Simulation summary

low-density non-crystalline InGaZnO4 (mass density 5.53 g/cm³), O atom (bonded to 2 Ga and 1 Zn; 2.62 Å from the defect) at interstitial H (charge -1; as a hydroxyl; nearest metals Zn at 2.4 Å, Ga at 2.4 Å, Ga at 2.5 Å, Ga at 2.6 Å and In at 2.7 Å); LAK on r2SCAN geometries (remark: such values missed their lab check; a learned potential made the glass; metals trap two of the electrons, and in HSE06 such forms are almost never as stable as charge +1; includes a lasting rearrangement of the glass); ¹⁷O quadrupole coupling constant (C_Q): 4.81 MHz
amorphous InGaO_x (In/Ga = 2/1), O atom (bonded to 2 In and 1 Ga; to 3 In and 1 Ga without the defect; 3.95 Å from the defect) at an O vacancy holding one H (charge -1; as H on metal; the missing O was bonded to 2 In and 1 Ga; nearest metals In at 1.4 Å, In at 1.9 Å, Ga at 2.2 Å, In at 3.4 Å and In at 3.4 Å); LAK on r2SCAN geometries (remark: such values missed their lab check; a learned potential made the glass; metals trap two of the electrons, and in HSE06 such forms are almost never as stable as charge +1; the sign means little, as η is near 1); ¹⁷O quadrupole coupling constant (C_Q): -2.37 MHz
amorphous InGaO_x (In/Ga = 1/5), O atom (bonded to 3 Ga; 2.81 Å from the defect) at interstitial H (charge -1; as H on metal; nearest metals Ga at 1.5 Å, Ga at 2.5 Å, In at 2.5 Å, Ga at 3.0 Å and Ga at 3.2 Å); HSE06 on r2SCAN geometries (remark: such values missed their lab check; a learned potential made the glass; usually not the lowest form at this charge; includes a lasting rearrangement of the glass); ¹⁷O quadrupole coupling constant (C_Q): 6.23 MHz
amorphous GaZnO_x (Ga/Zn = 1/5), O atom (bonded to 1 Ga and 3 Zn at 1.86 to 2.10 Å), defect-free, quenched sample 2; LAK on r2SCAN geometries (remark: such values missed their lab check; a learned potential made the glass); ¹⁷O quadrupole coupling constant (C_Q): -3.72 MHz
amorphous In-Ga-Zn oxide (In:Ga:Zn = 1:1:4), O atom (bonded to 4 Zn; 3.36 Å from the defect) at interstitial H (charge -1; as H on metal; nearest metals Zn at 1.7 Å, Zn at 1.8 Å, Zn at 2.4 Å, Zn at 2.6 Å and Zn at 2.6 Å); HSE06 on r2SCAN geometries (remark: such values missed their lab check; a learned potential made the glass; usually not the lowest form at this charge); ¹⁷O quadrupole coupling constant (C_Q): -2.71 MHz
amorphous phase of In-Ga-Zn-O with 4:1:1 cation stoichiometry, O atom (bonded to 2 In and 1 Ga; 1.80 Å from the defect) at an O vacancy holding one H (charge -1; as H on metal; the missing O was bonded to 2 In and 2 Ga; nearest metals Ga at 1.8 Å, Ga at 2.2 Å, In at 2.3 Å, In at 2.3 Å and Ga at 3.4 Å); DFT (r2SCAN) (remark: such values missed their lab check; a learned potential made the glass; the structure isn't a minimum in HSE06; it may ionize in a larger cell; metals trap two of the electrons, and in HSE06 such forms are almost never as stable as charge +1); ¹⁷O quadrupole coupling constant (C_Q): 6.09 MHz; asymmetry parameter η of the electric field gradient tensor: 0.06
amorphous In-Ga-Zn oxide (In:Ga:Zn = 1:3:2), O atom (bonded to 1 In, 1 Ga and 2 Zn; 2.93 Å from the defect) at an O vacancy holding two H (charge +2; as one H on metal and a hydroxyl; the missing O was bonded to 1 Ga and 3 Zn; nearest metals Ga at 1.7 Å, Zn at 2.1 Å, Zn at 2.2 Å, Zn at 2.7 Å and Ga at 3.0 Å); LAK on r2SCAN geometries (remark: such values missed their lab check; a learned potential made the glass; includes a lasting rearrangement of the glass); ¹⁷O quadrupole coupling constant (C_Q): -2.73 MHz
amorphous In-Ga-Zn oxide (In:Ga:Zn = 2:2:1), O atom (bonded to 2 In and 1 Ga at 1.80 to 2.10 Å), defect-free, quenched sample 2; HSE06 on r2SCAN geometries (remark: such values missed their lab check; a learned potential made the glass); ¹⁷O quadrupole coupling constant (C_Q): 5.43 MHz
amorphous In-Ga-Zn oxide (In:Ga:Zn = 3:1:1), O atom (bonded to 1 In and 2 Ga at 1.81 to 2.11 Å), defect-free, quenched sample 3; LAK on r2SCAN geometries (remark: such values missed their lab check; a learned potential made the glass); ¹⁷O quadrupole coupling constant (C_Q): 4.56 MHz
amorphous phase of In-Ga-Zn-O with 2:1:3 cation stoichiometry, O atom (neighbours Ga at 1.84 Å (which has 4 O), Zn at 1.95 Å (4 O), In at 2.19 Å (6 O); 3.5 Å from the defect) at an O vacancy holding one H (charge -1; as H on metal; the missing O was bonded to 1 In, 1 Ga and 2 Zn; nearest metals In at 1.9 Å, Ga at 1.9 Å, Zn at 2.4 Å, Zn at 2.4 Å and Zn at 3.4 Å); DFT (r2SCAN) (remark: such values missed their lab check; a learned potential made the glass; it may ionize in a larger cell; metals trap two of the electrons, and in HSE06 such forms are almost never as stable as charge +1); ¹⁷O quadrupole coupling constant (C_Q): 4.08 MHz; asymmetry parameter η of the electric field gradient tensor: 0.63
amorphous phase of In-Ga-Zn-O with 5:1:3 cation stoichiometry, O atom (bonded to 2 In and 2 Zn; 3.77 Å from the defect) at interstitial H (charge -1; as H on metal; nearest metals Zn at 1.7 Å, In at 2.0 Å, In at 3.0 Å, Zn at 3.1 Å and In at 3.5 Å); HSE06 on r2SCAN geometries (remark: such values missed their lab check; a learned potential made the glass; usually not the lowest form at this charge); ¹⁷O quadrupole coupling constant (C_Q): 2.15 MHz
amorphous InZnO_x (In/Zn = 1/1), O atom (bonded to 4 In; 3.98 Å from the defect) at an O vacancy (charge +2; the missing O was bonded to 3 In; nearest metals In at 1.9 Å, In at 2.1 Å, In at 2.6 Å, Zn at 2.9 Å and Zn at 3.3 Å); HSE06 on r2SCAN geometries (remark: such values missed their lab check; a learned potential made the glass); ¹⁷O quadrupole coupling constant (C_Q): 1.56 MHz
amorphous phase of In-Ga-Zn-O with 1:3:6 cation stoichiometry, O atom (bonded to 1 In and 2 Ga; 2.84 Å from the defect) at an O vacancy holding one H (charge +1; as H on metal; the missing O was bonded to 1 Ga and 2 Zn; nearest metals Ga at 1.8 Å, Zn at 1.9 Å, Zn at 2.3 Å, Zn at 2.6 Å and Ga at 3.3 Å); LAK on r2SCAN geometries (remark: such values missed their lab check; a learned potential made the glass); ¹⁷O quadrupole coupling constant (C_Q): 4.75 MHz
amorphous In-Ga-Zn oxide (In:Ga:Zn = 2:1:1), O atom (bonded to 2 In and 2 Zn at 1.95 to 2.30 Å), defect-free, quenched sample 4; LAK on r2SCAN geometries (remark: such values missed their lab check; a learned potential made the glass); ¹⁷O quadrupole coupling constant (C_Q): 2.30 MHz
amorphous phase of In-Ga-Zn-O with 5:1:6 cation stoichiometry, O atom (neighbours In at 2.14 Å (which has 5 O), In at 2.14 Å (5 O), In at 2.20 Å (5 O), Zn at 2.33 Å (4 O); 2.58 Å from the defect) at an O vacancy holding two H (charge 0; as two H on metals; the missing O was bonded to 3 In; nearest metals In at 2.0 Å, In at 2.4 Å, In at 2.5 Å, In at 2.6 Å and In at 3.1 Å); HSE06 on r2SCAN geometries (remark: such values missed their lab check; a learned potential made the glass; includes a lasting rearrangement of the glass); ¹⁷O quadrupole coupling constant (C_Q): -2.47 MHz; asymmetry parameter η of the electric field gradient tensor: 0.18
amorphous phase of In-Ga-Zn-O with 4:2:3 cation stoichiometry, O atom (neighbours Ga at 1.90 Å (which has 3 O), In at 2.07 Å (5 O), In at 2.33 Å (6 O), In at 2.40 Å (5 O); 2.42 Å from the defect) at an O vacancy (charge 0; the missing O was bonded to 2 In and 1 Ga; nearest metals Ga at 1.6 Å, In at 1.8 Å, In at 1.9 Å, In at 3.1 Å and Ga at 3.3 Å); HSE06 on r2SCAN geometries (remark: such values missed their lab check; a learned potential made the glass); ¹⁷O quadrupole coupling constant (C_Q): 4.06 MHz; asymmetry parameter η of the electric field gradient tensor: 0.79